Simulation summary

FeCoC₄ (R-3m, No. 166); PET-OMat-S (machine-learned potential); single-crystal elastic constant C11 -5392 GPa; single-crystal elastic constant C12 6165 GPa; single-crystal elastic constant C13 164.7 GPa; single-crystal elastic constant C33 426.5 GPa; single-crystal elastic constant C44 -119.2 GPa
PbK₄CSe (R3m, No. 160); PET-OMat-S+D3(BJ) (machine-learned potential); single-crystal elastic constant C11 18.92 GPa; single-crystal elastic constant C12 12.47 GPa; single-crystal elastic constant C13 4.23 GPa; single-crystal elastic constant C33 15.96 GPa; single-crystal elastic constant C44 -7.96 GPa
rock-salt ZrN (Fm-3m, No. 225); GGA-PBE (remark: doubtful); single-crystal elastic constant C11 533.7 GPa [experiment: C11 471 GPa (rock salt)]
Ti2Ni2Cu2Al9 (P3m1); EAM (force field); single-crystal elastic constant C11 64.54 GPa; single-crystal elastic constant C12 83.71 GPa; single-crystal elastic constant C13 53.05 GPa; single-crystal elastic constant C33 101.4 GPa; single-crystal elastic constant C44 8.98 GPa
Cu₂LiNaTe₂ (P-3m1, No. 164); PET-OMat-S (machine-learned potential); single-crystal elastic constant C11 80.96 GPa; single-crystal elastic constant C12 36.65 GPa; single-crystal elastic constant C13 14.82 GPa; single-crystal elastic constant C33 47.71 GPa; single-crystal elastic constant C44 3.64 GPa
NiIr₅Ti₄ (P4/mmm, No. 123); MACE-MPA-0 (machine-learned potential); single-crystal elastic constant C11 163.6 GPa; single-crystal elastic constant C12 251.7 GPa; single-crystal elastic constant C13 152.2 GPa; single-crystal elastic constant C33 366.0 GPa; single-crystal elastic constant C44 67.25 GPa
CaF2-type Al₂Pt; EAM (force field); single-crystal elastic constant C11 132.6 GPa; single-crystal elastic constant C12 112.3 GPa; single-crystal elastic constant C44 -21.94 GPa
NiCoFe₂ (P4/mmm, No. 123); PET-OMat-S (machine-learned potential) (remark: doubtful: the cell is unstable against strain in DFT); single-crystal elastic constant C11 165.2 GPa; single-crystal elastic constant C12 188.8 GPa; single-crystal elastic constant C13 135.1 GPa; single-crystal elastic constant C33 230.0 GPa; single-crystal elastic constant C44 98.41 GPa
Sn₂GeSiO₈ (I-4, No. 82); rigid-ion Morse (force field); single-crystal elastic constant C11 297.7 GPa; single-crystal elastic constant C12 320.3 GPa; single-crystal elastic constant C13 83.35 GPa; single-crystal elastic constant C33 161.4 GPa; single-crystal elastic constant C44 30.89 GPa
NaBrF (I4/mmm, No. 139); PET-MAD-S 1.6+D3(BJ) (machine-learned potential) (remark: doubtful: the cell is unstable against strain in DFT); single-crystal elastic constant C11 70.16 GPa; single-crystal elastic constant C12 6.10 GPa; single-crystal elastic constant C13 9.73 GPa; single-crystal elastic constant C33 89.11 GPa; single-crystal elastic constant C44 -6.76 GPa
SnNiCo₂ (F-43m, No. 216); MACE-MPA-0 (machine-learned potential); single-crystal elastic constant C11 163.8 GPa; single-crystal elastic constant C12 170.9 GPa; single-crystal elastic constant C44 77.80 GPa
CdSnO2 (P4mm); rev-vdW-DF2 (remark: doubtful: the cell is unstable against strain in DFT); single-crystal elastic constant C11 40.24 GPa; single-crystal elastic constant C12 56.49 GPa; single-crystal elastic constant C13 13.20 GPa; single-crystal elastic constant C33 26.00 GPa; single-crystal elastic constant C44 -18.62 GPa
VNi₂Sb (Fm-3m, No. 225); GGA-PBE (remark: doubtful: the cell is unstable against strain in DFT); single-crystal elastic constant C11 136.9 GPa; single-crystal elastic constant C12 165.0 GPa; single-crystal elastic constant C44 61.48 GPa
Ru₂BiTiO₆ (R3, No. 146); PET-OMat-S (machine-learned potential); single-crystal elastic constant C11 211.8 GPa; single-crystal elastic constant C12 173.5 GPa; single-crystal elastic constant C13 172.7 GPa; single-crystal elastic constant C33 227.3 GPa; single-crystal elastic constant C44 49.32 GPa
fluorite HfH₂; GGA-PBEsol (remark: doubtful: the cell is unstable against strain in DFT); single-crystal elastic constant C11 95.60 GPa; single-crystal elastic constant C12 190.6 GPa; single-crystal elastic constant C44 -47.20 GPa
Y₄As₂Te₃ (P-6m2, No. 187); GGA-PBEsol (remark: doubtful: the cell is unstable against strain in DFT); single-crystal elastic constant C11 60.45 GPa; single-crystal elastic constant C12 82.77 GPa; single-crystal elastic constant C13 21.19 GPa; single-crystal elastic constant C33 98.20 GPa; single-crystal elastic constant C44 10.73 GPa
Sn₂In₃Pd₃ (R3m, No. 160); PET-OMat-S (machine-learned potential); single-crystal elastic constant C11 75.37 GPa; single-crystal elastic constant C12 76.22 GPa; single-crystal elastic constant C13 48.05 GPa; single-crystal elastic constant C33 45.79 GPa; single-crystal elastic constant C44 11.96 GPa
KLiTa2O6 (R3); MACE-MPA-0 (machine-learned potential); single-crystal elastic constant C11 152.1 GPa; single-crystal elastic constant C12 9.44 GPa; single-crystal elastic constant C13 33.23 GPa; single-crystal elastic constant C33 199.5 GPa; single-crystal elastic constant C44 -40.16 GPa
BaSiCO (P3m1, No. 156); SevenNet-0 (machine-learned potential); single-crystal elastic constant C11 133.6 GPa; single-crystal elastic constant C12 43.06 GPa; single-crystal elastic constant C13 69.56 GPa; single-crystal elastic constant C33 201.9 GPa; single-crystal elastic constant C44 -85.72 GPa
InBPAs (R3m, No. 160); PET-MAD-S 1.6 (machine-learned potential); single-crystal elastic constant C11 168.2 GPa; single-crystal elastic constant C12 67.45 GPa; single-crystal elastic constant C13 9.73 GPa; single-crystal elastic constant C33 72.42 GPa; single-crystal elastic constant C44 -3.40 GPa
HgCaAs (P6₃/mmc, No. 194); SevenNet-0 (machine-learned potential) (remark: doubtful: the cell is unstable against strain in DFT); single-crystal elastic constant C11 52.89 GPa; single-crystal elastic constant C12 76.46 GPa; single-crystal elastic constant C13 25.47 GPa; single-crystal elastic constant C33 49.87 GPa; single-crystal elastic constant C44 9.39 GPa
Sn₂NiCu₃Ag₂ (R3m, No. 160); MACE-MPA-0 (machine-learned potential); single-crystal elastic constant C11 132.6 GPa; single-crystal elastic constant C12 83.04 GPa; single-crystal elastic constant C13 75.06 GPa; single-crystal elastic constant C33 116.8 GPa; single-crystal elastic constant C44 4.90 GPa
Mg₂RbCsBr₆ (P-6m2, No. 187); PET-MAD-S 1.6+D3(BJ) (machine-learned potential); single-crystal elastic constant C11 34.25 GPa; single-crystal elastic constant C12 12.39 GPa; single-crystal elastic constant C13 3.64 GPa; single-crystal elastic constant C33 51.37 GPa; single-crystal elastic constant C44 -1.78 GPa
PtNiGe (I-4m2); SevenNet-l3i5 (machine-learned potential); single-crystal elastic constant C11 120.7 GPa; single-crystal elastic constant C12 159.1 GPa; single-crystal elastic constant C13 127.4 GPa; single-crystal elastic constant C33 130.9 GPa; single-crystal elastic constant C44 43.14 GPa
MnAuSb (P4/nmm, No. 129); MACE-MPA-0 (machine-learned potential); single-crystal elastic constant C11 69.07 GPa; single-crystal elastic constant C12 74.42 GPa; single-crystal elastic constant C13 47.00 GPa; single-crystal elastic constant C33 84.17 GPa; single-crystal elastic constant C44 6.86 GPa
AgCuPdSb (F-43m); PET-MAD-S 1.6 (machine-learned potential); single-crystal elastic constant C11 77.31 GPa; single-crystal elastic constant C12 103.4 GPa; single-crystal elastic constant C44 9.02 GPa
BaInAlO4 (R3m); MACE-MPA-0 (machine-learned potential); single-crystal elastic constant C11 118.0 GPa; single-crystal elastic constant C12 89.35 GPa; single-crystal elastic constant C13 93.31 GPa; single-crystal elastic constant C33 242.2 GPa; single-crystal elastic constant C44 -82.05 GPa
Ba₂SbTaO₆ (R-3, No. 148); MACE-MPA-0 (machine-learned potential) (remark: doubtful: the cell is unstable against strain in DFT); single-crystal elastic constant C11 140.1 GPa; single-crystal elastic constant C12 164.5 GPa; single-crystal elastic constant C13 91.77 GPa; single-crystal elastic constant C33 182.5 GPa; single-crystal elastic constant C44 28.80 GPa
Ca2TiSnO6 (P4mm); rVV10 (remark: doubtful: the cell is unstable against strain in DFT); single-crystal elastic constant C11 195.7 GPa; single-crystal elastic constant C12 91.30 GPa; single-crystal elastic constant C13 73.46 GPa; single-crystal elastic constant C33 66.25 GPa; single-crystal elastic constant C44 -39.27 GPa
Co₄CuCdO₈ (F-43m, No. 216); CHGNet 0.3.0 (machine-learned potential); single-crystal elastic constant C11 105.7 GPa; single-crystal elastic constant C12 116.9 GPa; single-crystal elastic constant C44 22.10 GPa
HfSiCSn (P3m1); SevenNet-l3i5 (machine-learned potential); single-crystal elastic constant C11 165.7 GPa; single-crystal elastic constant C12 88.92 GPa; single-crystal elastic constant C13 53.74 GPa; single-crystal elastic constant C33 251.7 GPa; single-crystal elastic constant C44 -17.41 GPa
Ag2PtSn (F-43m); MACE-MPA-0 (machine-learned potential); single-crystal elastic constant C11 103.0 GPa; single-crystal elastic constant C12 104.0 GPa; single-crystal elastic constant C44 38.77 GPa